Computed values

CuAl2 (I4/mcm), free-standing 0.99 nm thick (110) film, 9 atomic layers, both faces Al-terminated and cut 1.35 Å above the next Al layer, with 4.9 F atoms/nm² adsorbed in an ordered layer on the top face, 300 K, current along [001]; RPBE on rescaled r2SCAN geometries (remark: not checked against measurements); ballistic Landauer conductance per width 7.33 G₀/nm; Sharvin conductance per unit area 0.563 ×10¹⁵ S/m²; ballistic conductance per unit area normalised by its bulk value 0.499; relative conductivity σ/σ_bulk (constant-τ approximation, same τ for both) 0.281; ballistic conductance relative to the clean film along the same crystal direction 0.625
a free-standing (101) film of 8 cation layers cut from polar orthorhombic (Pca21) ZrO2, polar axis c, with 3 × (O added as a peroxide) on each face per 37 Å² cell; r2SCAN+rVV10 (remark: not checked against measurements); total energy of the corresponding bulk phase relative to the bulk m-phase (P21/c) 34.8 meV per cation; vacuum level offset ΔE_vac (positive polar face minus negative polar face) -1.95 eV; ionisation energy change ΔIE from the bare film (bulk band-edge reference, two-face average) 1.26 eV
ZrO2 (polar orthorhombic, No. 29) doped with Mg and W on 3.12% and 3.12% of the cation sites respectively, unstressed, one Zr30MgWO64 special quasi-random structure, single-domain, long axis labelled 1, positive 3 along the polarization relative to the fluorite parent phase; LDA (remark: not checked against measurements); elastic stiffness coefficient c44 (Voigt notation) 83 GPa; elastic stiffness coefficient c55 (Voigt notation) 89 GPa; elastic stiffness coefficient c66 (Voigt notation) 124 GPa
the gas-phase dissociation toluene → CH2Ph + H; PBE0-D3(BJ)//ωB97X-D3(BJ) (remark: not checked against measurements); ΔE_diss(0 K) 3.67 eV
copper (Fm-3m), (111) cleavage through a layer of substitutional Au on Cu sites, gold sheet concentration 4.52/nm², equivalent to 1 in every 4 primitive planar cells, neutral supercell, split at an interlayer distance of 2.06 Å; r2SCAN+rVV10 on r2SCAN geometries (remark: not checked against measurements); energy per unit cross-sectional area to cleave into two relaxed surfaces 3.30 J/m^2
gas-phase ion-pair formation e⁻ + Ir(EtCp)(CO)2 → Ir(EtCp)(CO)⁻ + CO⁺ + e⁻; ωB97M-V//ωB97X-D3(BJ) (remark: not checked against measurements); 0 K thermochemical threshold energy 15.50 eV
hydroxylated m-HfO2(-111) with terminal and bridging OH coverages of 2.3 and 2.3 nm⁻², surface O atom (bonded to 2 H and Hf; accepting an H bond from O, donating an H bond to Se; 0.2 Å above the adsorbate-free surface's top heavy atom) beside reacted H2Se (split into HSe (on Hf) and H (on O)), adsorbate coverage of 0.76 per nm²; r2SCAN+rVV10 (remark: other products may be lower); min. O-H bond distance 0.96 Å; largest bond length d(O–H) 1.03 Å; oxygen–hafnium bond length 2.24 Å; H···A distance as acceptor A in O–H···A 2.18 Å; H···acceptor distance of the hydrogen bond donated to Se 2.10 Å
amorphous In2O3, O atom (of those within 4 Å) whose 1s level changes most at an O vacancy (charge +2); LAK with a full core hole on r2SCAN geometries (remark: such values missed their lab check; a learned potential made the glass; some sites aren't minima in HSE06; some sites include a lasting rearrangement of the glass); spectral center of mass of the oxygen K-edge XAS within 528–548 eV, after 1 eV broadening and alignment to the measured ZnO peak, mean over 16 sites 538.12 eV; minimum over 16 sites of the intensity-weighted mean energy of the O K-edge absorption in the 528–548 eV range, with 1 eV broadening and calibration to the measured ZnO peak 537.77 eV; center of gravity of the O K-edge absorption spectrum between 528 and 548 eV (broadened by 1 eV, calibrated against the measured peak of ZnO, highest of 16 sites) 538.44 eV; site-to-site variation (1σ) in the O K-edge XAS centroid energy across 16 sites 0.18 eV; O K-edge XAS centroid (528–548 eV, 1 eV broadening, calibrated to the measured ZnO peak, averaged over the 9 O sites bonded to 3 In) 538.18 eV; O K-edge XAS centroid (528–548 eV, 1 eV broadening, calibrated to the measured ZnO peak, averaged over the 7 O sites bonded to 4 In) 538.04 eV